First-principles data

When Sc3InN4 (space group R-3m) (at a pressure of 5 GPa) is calculated with GGA-PBEsol, the theoretical electronic band gap is 0.55 eV.